First-principles data

r2SCAN-D4//rev-vdW-DF2 gives solid Cd(C6H12N2)(Me)2 (C6H12N2 has SMILES C1CN2CCN1CC2) (molecular crystal, space group Pnma, 4 formula units per primitive cell) (remark: the same calculation in rev-vdW-DF2 missed its lab check on differences between like compounds) a static sublimation energy (no vibrations) of 110.9 kJ/mol, a sublimation enthalpy at 298 K of 105.7 kJ/mol and a D4 dispersion part of the static sublimation energy of 52.2 kJ/mol.